First-principles data

Calculations on As3 Cu1 Pb2 in Cc with DFT-PBEsol yield a density of states within about 0.4 eV of the Fermi energy of 0.265 states/eV per atom and a highest Γ-point phonon frequency of the simulation cell of 247.1 1/cm.
With hybrid DFT (HSE06), we obtain for Mg2Hf2AsP3 in Pm a density of states within about 0.4 eV of the Fermi energy of 0.101 states/eV per atom and a ΔE_mix vs. R-3m MgHfAs2 and R-3m MgHfP2 of 4.010 meV atom⁻¹.
Calculations on Ti6Nb3Ni2Pd in Cmmm with HSEsol yield a density of states within about 0.4 eV of the Fermi energy of 0.768 states/eV per atom and a ΔE_mix vs. P4/mmm Ti2NbPd and P4/mmm Ti2NbNi of 10.74 meV atom⁻¹.
With PBEsol+SOC, we obtain for Ag2 Al8 Rh1 Ti1 in P422 (fixed TiRhCu2Al8 cell) a density of states within about 0.4 eV of the Fermi energy of 0.461 states/eV per atom.
Calculations on In1 S1 Tl1 in P3m1 with DFT (LDA) (remark: doubtful) yield a density of states within about 0.4 eV of the Fermi energy of 0.242 states/eV per atom.
Calculations on La1 Ni2 P2 in I4/mmm with DFT-PBEsol yield a density of states within about 0.4 eV of the Fermi energy of 0.435 states/eV per atom and a highest Γ-point phonon frequency of the simulation cell of 353.9 1/cm.
With LDA (VWN), we obtain for Au1 In1 Sn1 in Pmn21 a density of states within about 0.4 eV of the Fermi energy of 0.427 states/eV per atom.
Calculations on Au1 Br1 Cl3 K2 in Amm2 with r²SCAN+SOC (remark: doubtful: a missing or small moment may come from starting with too little spin, or none) yield a density of states within about 0.4 eV of the Fermi energy of 0.333 states/eV per atom.
With vdW-DF-C09, we obtain for Cu1 Ir1 W2 in Fmmm a density of states within about 0.4 eV of the Fermi energy of 0.910 states/eV per atom.
Calculations on Ge1 Si1 Ti2 Zr2 in Imma with hybrid DFT (HSE06) yield a density of states within about 0.4 eV of the Fermi energy of 0.609 states/eV per atom, a Hill shear modulus of 69.33 GPa, a Young's modulus E in the Hill approximation of 178.7 GPa, a highest Γ-point phonon frequency of the simulation cell of 354.8 1/cm, a ΔE_mix vs. P4/nmm ZrTiSi and P4/nmm ZrTiGe of 0.295 meV atom⁻¹ and a polycrystalline Poisson's ratio ν (Hill average) of 0.289.
Calculations on CaLaRhPd in C2 with HISS yield a density of states within about 0.4 eV of the Fermi energy of 0.279 states/eV per atom.
Calculations on Hf4 S6 Se4 V1 in P3m1 with r²SCAN+D3(BJ) yield a density of states within about 0.4 eV of the Fermi energy of 0.184 states/eV per atom, a spin polarisation of the electronic states near the Fermi level of 66.65 % and a highest spin magnetic moment among all atomic sites of 1.397 μB.
With r²SCAN-L, we obtain for Ca1 Ge1 Pt1 Si2 in Fmm2 a density of states within about 0.4 eV of the Fermi energy of 0.301 states/eV per atom.
Calculations on Ga1 Pd1 Rh1 Zn1 in Cmm2 with HSEsol yield a density of states within about 0.4 eV of the Fermi energy of 0.242 states/eV per atom.
Calculations on Ca4Cu4As2BiSb in Imm2 with DFT (r2SCAN) yield a density of states within about 0.4 eV of the Fermi energy of 0.226 states/eV per atom and a highest Γ-point phonon frequency of the simulation cell of 247.7 1/cm.
Calculations on Cd1 Pd6 V3 Zn2 in Cmmm with DFT (r2SCAN) yield a density of states within about 0.4 eV of the Fermi energy of 0.669 states/eV per atom, a highest Γ-point phonon frequency of the simulation cell of 271.9 1/cm and a ΔE_mix vs. P4/mmm VPd2Zn and P4/mmm VPd2Cd of 14.82 meV atom⁻¹.